First-principles data

Formula, Symmetry, System, Functional, Remark, Result
"deposition of HfSi₂(s) from HfF₄(g) and 4 SiH₄(g), releasing 2 SiF₂(g) and 8 H₂(g)", -, -, r2SCAN+rVV10//rev-vdW-DF2, "this method missed its lab check, putting depositions too far uphill", "electronic energy change of the reaction, ΔE 2.77 eV; free energy change of the reaction at 200 °C, 1 bar of each gas -0.22 eV; free energy change of the reaction at 300 °C, 1 bar of each gas -0.78 eV; free energy change of the reaction at 400 °C, 1 bar of each gas -1.36 eV"
CH3CH2OH adsorbed on Mo(110) precovered with 5.3 I per nm², -, 1.12 nm² cell, rev-vdW-DF2, "the layer rearranges into a higher form than its reference, and a lower one may exist", "shortest O-Mo distance (adsorbate O, surface Mo) 2.23 Å; length of the C–H bond in the adsorbed state 1.10 Å; C–C bond length in the adsorbate 1.51 Å; length of the C–O bond in the adsorbed state 1.45 Å; length of the O–H bond in the adsorbed state 0.98 Å"
non-polar orthorhombic (Pbcn) HfO2 with Ca on 6.25% of the cation sites and Ta on 12.5% of the cation sites, -, "stress-free, one quasi-random Hf26Ta4Ca2O64 cell", r2SCAN+rVV10, -, mean Bader net atomic charge on tantalum 3.05 e; mean Bader net atomic charge on hafnium 2.73 e; mean Bader net atomic charge on calcium 1.60 e; mean Bader net atomic charge on oxygen -1.35 e
the gas-phase protolysis In(CH3)3 + CH3SH → In(CH3S)(CH3)2 + CH4, -, -, ωB97X-D3(BJ), -, In–C interatomic distance for the bond that reacts in the first reactant 2.15 Å; Mayer bond order of the reacting In-C bond in the first reactant 1.03; In Hirshfeld charge (first reactant) 0.60 e; R_H–S (reacting bond in reactant 2) 1.34 Å; Mayer bond order of the second reactant's reacting hydrogen–sulfur bond 0.98
NbC, Fm3̄m, "B interstitial defect, B₂H₆ and H₂ partial pressures of 1 bar each, compound formation neglected", RPBE on rescaled r2SCAN geometries, "not checked against measurements; the defect's cell may have distorted, which slightly raises its energy", "log₁₀ c_eq (dissolved B atoms per host atom, T = 100 °C) -35.9; log₁₀ c_eq (dissolved B atoms per host atom, T = 400 °C) -17.4; log₁₀ c_eq (dissolved B atoms per host atom, T = 800 °C) -8.8"
o-HfO₂, Pca2₁, "C replacing O, on O bonded to 4 Hf at 2.18 Å on average, magnetization 0 μB per cell at charge +2 and 1 μB per cell at charge +1, not the lowest-energy form at charge +2", DD-r2SCAN, a lower electronic state was found; such values missed their lab check, "vertical photoluminescence energy for electron capture at charge +2 2.41 eV; vertical optical transition energy for electron ionization at q = +1 5.32 eV; E_em^vert (h⁺ capture, initial q = +1) 1.55 eV; Franck-Condon photoionization energy for hole release from charge +2 4.46 eV"
reaction SiH3CH3* → CH3* + SiH3* on Si-terminated PtSi(011) (axes b < a < c) precovered with 5.1 F per nm², -, surface cell area 1.58 nm², rev-vdW-DF2, this method missed its lab check on clean surfaces' barriers; it may split as it lands, activation energy from the adsorbed reactant 2.10 eV
BN, F-43m, "Mg on B's site next to a vacancy of N, in its lowest form at each charge", hybrid DFT (HSE06), not checked against measurements, "lowest diagonal component of the elastic dipole tensor in its principal axes, for charge state -1 and a Fermi level at the valence band edge (positive if it swells the crystal) 9.0 eV; intermediate principal double-force moment of the defect (elastic dipole, positive = expansive), charge -1, Fermi level at the top of the valence band 9.0 eV; largest eigenvalue of the defect force-dipole tensor at charge -1, with the Fermi level at the valence band edge (positive when the defect expands the lattice) 28.3 eV"
Ru, P6₃/mmc, "ordered alloy with niobium at a site fraction x = 1/16 on the ruthenium sublattice, charge-neutral Ru₁₅Nb cell with P6̄m2 symmetry, under [0001] uniaxial tensile stress, remaining stresses zero", DFT (r2SCAN), -, interatomic distance for the most elongated Ru–Ru neighbor pair under 0% tensile strain 2.651 Å; interatomic distance for the most elongated Ru–Ru neighbor pair under 1% tensile strain 2.667 Å; interatomic distance for the most elongated Ru–Ru neighbor pair under 2.5% tensile strain 2.693 Å; interatomic distance for the most elongated Ru–Ru neighbor pair under 5% tensile strain 2.738 Å; interatomic distance for the most elongated Ru–Ru neighbor pair under 7.5% tensile strain 2.787 Å; interatomic distance for the most elongated Ru–Ru neighbor pair under 8.8% tensile strain 2.823 Å
the aqueous oxidation of the Si-H bond of Si(OH)3-H by H2SO5, -, "3 further explicit waters, etchant at 1 mol/L, its parts already together, multistep oxidation", r2SCAN-D4/SMD//B3LYP-D4, this method missed its lab check, Gibbs free energy barrier at 25 °C (largest rise from the reactants or any preceding minimum) 47.7 kJ/mol; log10(k_Eyring/s⁻¹) per bond at 25 °C with 1 mol/L pre-associated etchant 4.4
a-In-Zn-O (cation ratio In:Zn = 1:3), -, "O atom (bonded to 1 In and 3 Zn at 1.96 to 2.10 Å), no defects, quench #5", DFT (r2SCAN), such values missed their lab check; a learned potential made the glass, C_Q(¹⁷O) 3.18 MHz; η_Q 0.74
CdTe, F-43m, "in shear on (111) along [-1-12], other stresses relaxed", DFT-PBEsol, the same calculation in r2SCAN missed its lab check; in r2SCAN an instability sets in before the peak, ideal shear strength (first maximum of the true stress) 4.25 GPa